Simulation summary

Formula  Space group  System  Theory  Remark  ΔEf [eV]
As5Te7I  P1  neutral iodine antisite on the tellurium site (I_Te) (site 3 of 7), 26-atom supercell, elemental reference states  rev-vdW-DF2  -  -0.04
FeAl5  P21/m  neutral Al vacancy (site 3 of 4), 36-atom cell, Fe-rich  DFT-r2SCAN  -  1.30
Y6As2PS3  P-1  neutral arsenic vacancy defect (Vac_As), 36-atom supercell, elemental reference states  r2SCAN-L  doubtful: it includes the strain energy of another functional's geometry  3.91
In7P2As2Sb3  P1  neutral indium vacancy defect (Vac_In) (site 1 of 7), 28-atom supercell, elemental reference states  DFT-PBEsol  -  2.83
La5Ag2Zn  I4/mcm  neutral La-on-Ag antisite, 32-atom cell, from the pure elements  DFT-HSE06  doubtful: it includes the strain energy of another functional's geometry  0.78
Ga6NP3As2  Pm  neutral P interstitial, 24-atom cell, from the pure elements  DFT-HSE06  -  1.48
Cu2YLa  P4/mmm  neutral yttrium vacancy defect (Vac_Y), 32-atom supercell, elemental reference states  mBEEF  doubtful: it includes the strain energy of another functional's geometry  1.93
TiBaF5  C2/c  neutral fluorine vacancy defect (Vac_F) (site 1 of 3), 42-atom supercell, elemental reference states  DFT-r2SCAN  -  6.39
HfSeTe  -  neutral selenium vacancy defect (Vac_Se) (site 2 of 3) in a sheet, 27-atom supercell, elemental reference states  PET-OMat-S+D3(BJ) (machine-learned potential)  -  3.33
Ga6N2P3As  P3m1  neutral gallium vacancy defect (Vac_Ga) (next to 3 N and 1 P), 48-atom supercell, elemental reference states  DFT-PBEsol  doubtful  3.80
ReTa2S5Se  Cm  neutral sulfur antisite on the selenium site (S_Se), 36-atom supercell, elemental reference states  r2SCAN+D3(BJ)  -  -0.52
Al3Zn3Ta2  Pmmm  neutral zinc antisite on the aluminum site (Zn_Al) (site 2 of 3), 32-atom supercell, elemental reference states  r2SCAN+rVV10  doubtful: it includes the strain energy of another functional's geometry  -0.05
ordered GeS0.375Te0.625  Cm  neutral sulfur antisite on the germanium site (S_Ge) (site 3 of 5), 32-atom supercell, elemental reference states  PET-OMAD-S (machine-learned potential)  -  1.15
NaLiBa2H6  P4/mmm  neutral Na-on-Li antisite, 40-atom cell, from the pure elements  DFT-HSE06  doubtful: it includes the strain energy of another functional's geometry  0.92
AlGa2N3  Pm  neutral gallium vacancy defect (Vac_Ga) (site 1 of 4), 48-atom supercell, elemental reference states  DFT-r2SCAN  -  7.42
TiHfSi  P31m  neutral silicon vacancy defect (Vac_Si) (next to 6 Hf and 3 Ti), 27-atom supercell, elemental reference states  DFT-r2SCAN  -  4.23
Cd5HgSe4Te2  P3m1  neutral O interstitial, 36-atom cell, from the pure elements  DFT-r2SCAN  -  -0.16
Sc4BBrCl4  C2/m  neutral Sc vacancy (next to 1 B and 5 Cl), 30-atom cell, from the pure elements  DFT-PBEsol  -  2.04
Mo3NbS3Se5  Cm  neutral molybdenum vacancy defect (Vac_Mo) (next to 2 S and 4 Se), 24-atom supercell, elemental reference states  DFT (LDA)  doubtful: it includes the strain energy of another functional's geometry  5.30
Zn4CsAs3  P4/mmm  neutral arsenic vacancy defect (Vac_As) (8-fold site), 32-atom supercell, elemental reference states  MS0  doubtful: it includes the strain energy of another functional's geometry  1.37
Cu2MoTi5  I4/mmm  neutral titanium antisite on the molybdenum site (Ti_Mo), 32-atom supercell, elemental reference states  DFT-HSE06  doubtful: it includes the strain energy of another functional's geometry  0.46
AlGaSe3  -  neutral aluminum antisite on the gallium site (Al_Ga) in a sheet, 60-atom supercell, elemental reference states  DFT-r2SCAN  -  -0.75
Al3FeTi2  P6_3/mmc  neutral aluminum vacancy defect (Vac_Al), 36-atom supercell, elemental reference states  DFT-r2SCAN  doubtful  2.22
Pt3Rh2  I4/mmm  neutral platinum antisite on the rhodium site (Pt_Rh), 45-atom cell, Rh-rich growth conditions  DFT-r2SCAN  -  0.08
Ga4N2AsSb  P-4m2  neutral gallium antisite on the arsenic site (Ga_As), 32-atom supercell, elemental reference states  r2SCAN+SOC  doubtful: it includes the strain energy of another functional's geometry  1.38
Sc2BaSe4O12  P-1  neutral native selenium interstitial (Se_i), 38-atom supercell, elemental reference states  r2SCAN+D3(BJ)-ATM  doubtful: it includes the strain energy of another functional's geometry  2.37
MnCrNb2  P4/mmm  neutral chromium vacancy defect (Vac_Cr), 32-atom supercell, elemental reference states  MACE-MPA-0 (machine-learned potential)  -  1.51
Hf2Ti5C2N5  C2/m  neutral hafnium antisite on the titanium site (Hf_Ti) (site 1 of 3), 42-atom supercell, elemental reference states  DFT-PBEsol  -  0.05
NiCo3Fe4  Pmmm  neutral cobalt vacancy defect (Vac_Co) (14-fold site), 32-atom supercell, elemental reference states  DFT-r2SCAN  -  1.85
Rh4YLa2Sb3  P-4m2  neutral native rhodium interstitial (Rh_i), 30-atom supercell, elemental reference states  DFT-r2SCAN  -  -0.45
InScY6N8  P2/m  neutral yttrium vacancy defect (Vac_Y) (site 4 of 4), 32-atom supercell, elemental reference states  DFT (LDA)  doubtful: it includes the strain energy of another functional's geometry  9.90
NiFeCaSi2  I-4m2  neutral silicon vacancy defect (Vac_Si), 45-atom supercell, elemental reference states  DFT-PBEsol  -  3.39